W$_2$Mo$_2$SSe$_7$ in Pm, #6, +1.5% biaxial strain in the (001) plane by r2SCAN+D3(BJ) -> lattice constant a 5.771 Å, lattice constant b 3.332 Å, lattice constant c 12.90 Å, density 7.662 g/cm³, mean distance to the nearest neighbour 2.506 Å, shortest distance from S to its first shell of neighbours 2.418 Å
GeSi$_3$C$_3$Sn in P3m1, #156, +3% biaxial strain in the (0001) plane, other dimensions held by PBEsol -> density of states within about 0.2 eV of the Fermi level 0.124 states/eV per atom, mean in-plane stress, positive in tension 8.054 GPa
SnWO$_5$ in I4mm, #107 by CHGNet 0.3.0 (machine-learned potential) -> volume 19 Å³ per atom
TiVO$_4$ in I$\bar{4}$m2, #119, +3.6% uniaxial strain along [001] by PBE -> volume 11 Å³ per atom